Relaxed structures from a DFT study of the etch step (*N)2(*NH)SiF + HF(g) + HF(g) → (*N)(*NH)SiF2 + *NH + HF(g) (HF breaking the Si-N back bond (to *N), with a second HF as the proton's relay) on β-Si3N4(0001) with 6.0 NH2 and 6.0 NH per nm²

They can include metastable forms and reference structures, such as a clean host or a free molecule. Learned potentials proposed many of the starting structures, and made any amorphous part.

A slab (F3H45N68Si45), relaxed in r2SCAN+rVV10 with the first 60 atoms held:
161
Lattice="13.1581 0 0 -6.5791 11.3953 0 0 0 25" pbc="T T F"
H 10.907 0.976 6
H 6.859 1.361 6
H 1.971 1.461 6
H 4.328 4.775 6
H 0.28 5.159 6
H 8.55 5.26 6
H -2.251 8.573 6
H 6.859 8.958 6
H 1.971 9.058 6
H 4.546 1.866 6.36
H -0.657 2.727 6.36
H 9.269 3.005 6.359
H -2.033 5.664 6.36
H 5.922 6.525 6.36
H 2.689 6.803 6.359
H 4.546 9.463 6.36
H -0.657 10.323 6.36
H -3.89 10.602 6.359
N 8.772 0 7.197
Si 10.487 0.212 7.197
Si 7.731 1.379 7.197
Si 1.52 2.207 7.197
N -0.203 2.392 7.197
N 4.609 2.426 7.197
N 8.752 2.779 7.197
N 2.193 3.798 7.197
Si 3.908 4.011 7.197
Si 1.152 5.177 7.197
Si 8.099 6.006 7.197
N -1.97 6.225 7.197
N 6.376 6.191 7.197
N 2.173 6.577 7.197
N -4.386 7.597 7.197
Si -2.672 7.809 7.197
Si 7.731 8.975 7.197
Si 1.52 9.804 7.197
N -0.203 9.989 7.197
N 4.609 10.023 7.197
N -4.406 10.375 7.197
N 4.386 0 8.649
N 10.985 1.02 8.649
N 1.97 1.372 8.649
N 6.783 1.406 8.649
Si 5.059 1.591 8.649
Si -1.152 2.42 8.649
Si 9.251 3.586 8.649
N -2.193 3.799 8.649
N 4.406 4.818 8.649
N 0.203 5.205 8.649
N 8.549 5.171 8.649
Si -1.52 5.389 8.649
Si 5.427 6.218 8.649
Si 2.672 7.384 8.649
N 4.386 7.597 8.649
N -2.173 8.617 8.649
N 1.97 8.969 8.649
N 6.782 9.003 8.649
Si 5.059 9.188 8.649
Si -1.152 10.017 8.649
Si -3.908 11.183 8.649
N 8.772 0.002 10.128
Si 10.493 0.198 10.103
Si 7.739 1.392 10.104
Si 1.511 2.217 10.087
N -0.216 2.388 10.096
N 4.621 2.417 10.097
N 8.764 2.793 10.097
N 2.193 3.804 10.115
Si 3.913 4 10.102
Si 1.16 5.191 10.099
Si 8.089 6.008 10.095
N -1.965 6.212 10.095
N 6.361 6.186 10.096
N 2.177 6.596 10.096
N -4.387 7.597 10.118
Si -2.667 7.803 10.107
Si 7.736 8.983 10.102
Si 1.503 9.808 10.101
N -0.222 9.991 10.097
N 4.619 10.008 10.097
N -4.401 10.389 10.101
N 1.979 1.399 11.532
N 8.553 5.18 11.547
Si -1.501 5.382 11.547
N 10.995 0.996 11.56
N 6.8 1.43 11.561
Si 5.078 1.592 11.559
Si -1.155 2.397 11.559
Si 9.257 3.602 11.556
N 4.394 4.805 11.558
N 0.218 5.205 11.551
Si 5.408 6.203 11.55
Si 2.661 7.408 11.556
N -2.185 8.609 11.559
N 1.954 8.983 11.556
N 6.793 8.991 11.555
Si 5.078 9.179 11.559
Si -1.171 10.003 11.562
Si -3.911 11.204 11.558
N 4.388 0.008 11.652
N -2.181 3.789 11.654
N 4.381 7.594 11.652
N -0.143 2.395 12.95
N 4.566 2.468 12.94
N 6.429 6.179 12.917
N -2.001 6.269 12.911
N 2.155 6.544 12.94
N -0.158 10.019 12.939
N -4.462 10.367 12.93
Si 10.483 0.219 13.025
Si 7.729 1.371 13.025
Si 1.548 2.24 12.962
N 8.765 2.74 12.954
Si 3.898 4.039 13.036
Si 1.14 5.176 13.017
Si 8.124 6.038 12.986
Si 7.733 8.973 13.019
Si 1.535 9.813 13.021
N 4.57 10.039 12.95
N -4.383 7.611 13.143
Si -2.67 7.837 13.053
N 8.776 0.007 13.177
N 2.186 3.811 13.159
H 9.548 2.637 13.602
H -0.502 3.051 13.641
H 2.905 6.505 13.629
H 4.118 9.411 13.616
H -0.515 10.667 13.638
H 4.32 1.846 13.701
H -1.97 5.705 13.749
H 5.989 6.576 13.738
H -4.054 10.668 13.808
F 2.038 1.414 14.246
N 10.918 1.129 14.429
N 6.738 1.312 14.439
N 0.16 5.124 14.448
N 2.111 8.992 14.427
H 8.366 4.222 14.452
N 4.273 4.922 14.46
N 8.45 5.234 14.521
N -2.181 8.503 14.537
N 6.896 9.056 14.548
H 6.082 9.661 14.544
H 11.902 1.272 14.604
H 6.154 2.11 14.645
H 1.793 8.048 14.588
H -1.254 8.887 14.62
H -0.275 5.987 14.746
H 5.205 5.119 14.795
H 9.335 5.467 14.953
H 6.679 8.18 15.019
H -2.85 8.986 15.127
H 0.629 4.694 15.235
H 3.668 4.715 15.242
H 10.449 0.827 15.273
H 7.221 1.005 15.272
H 2.081 9.536 15.278
H 7.407 5.809 15.37
H -5.163 9.651 15.458
F 6.618 6.276 15.841
F -4.364 10.005 15.945
